Computed values

| Crystal | Symmetry | System | Method | Remark | Surface energy [J/m²] |
|---|---|---|---|---|---|
| CuZn3Ga | Cmcm | (100) surface, 8.6 Å film | MS1 | doubtful: it includes the strain energy of another functional's geometry | 0.89 |
| RbLiCdS2 | C2/m | (010) surface, 8.4 Å film | r²SCAN+D3(BJ)-ATM | doubtful: it includes the strain energy of another functional's geometry | 0.53 |
| VCu₃O₆ | No. 36 | (100) surface plane, 7.9 Å film | LDA | doubtful: it includes the strain energy of another functional's geometry | 0.42 |
| Fe₅Pt₂PdNi₂ | No. 47 | (110) surface plane, 4.3 Å film | r2SCAN | doubtful: it includes the strain energy of another functional's geometry | 1.93 |
| W3Si4 | I4/mmm | (100) surface, 6.3 Å film | PET-MAD-S 1.6 (machine-learned potential) | - | 3.03 |
| Pd₃PtGe₂ | No. 15 | (001) surface plane, 7.6 Å film | HSE06 | doubtful: it includes the strain energy of another functional's geometry | 1.27 |
| CsLiPbSe₂ | No. 12 | (001) surface plane, 9.8 Å film | PET-OMAD-S+D3(BJ) (machine-learned potential) | - | 0.25 |
| MgCuP | P63mc | (11-20) surface, 11.8 Å film | PET-MAD-S 1.6+D3(BJ) (machine-learned potential) | doubtful: the cells may differ in a second way, such as a distortion that only some of them made, so their differences needn't come from the stated change | 1.30 |
| W₆Ag | No. 148 | (10-10) surface plane, 3.4 Å film | HISS | doubtful: it includes the strain energy of another functional's geometry | 3.02 |
| IrCo | No. 164 | (10-10) surface plane, 6.9 Å film | r2SCAN | doubtful: it includes the strain energy of another functional's geometry | 2.31 |
| Cd₂ZnSSe₂ | No. 36 | (110) surface plane, 18.6 Å film | r²SCAN+D4 | - | 0.90 |
| Zr₂Ta₃Ir | No. 194 | (10-10) surface plane, 9.5 Å film | HSE06 | doubtful: it includes the strain energy of another functional's geometry | 2.59 |
| RbAlS₂ | No. 40 | (110) surface plane, 5.2 Å film | HSE06 | - | 0.49 |
| Nb₄InB₂P | No. 187 | (11-20) surface plane, 6.5 Å film | HSE06 | doubtful: it includes the strain energy of another functional's geometry | 2.86 |
| PtSn₂ | No. 14 | (100) surface plane, 12.1 Å film | r2SCAN | - | 0.87 |
| Ta₂S₃ | No. 11 | (110) surface plane, 11.4 Å film | GAM | doubtful: it includes the strain energy of another functional's geometry | 1.04 |